DFT-r2SCAN gives the AlS4Y5(001) surface in I4/m an E_vac − E_F of 2.94 eV.
DFT-r2SCAN predicts that the (10-1) surface of EuGd2Te4 in P2/m has an E_vac − E_F of 4.50 eV.
DFT-r2SCAN predicts that the BCo2Fe(101) surface in Pnma has an E_vac − E_F of 4.33 eV.
DFT-r2SCAN gives the CsCl-type RuSi(110) surface in Pm-3m an E_vac − E_F of 4.97 eV.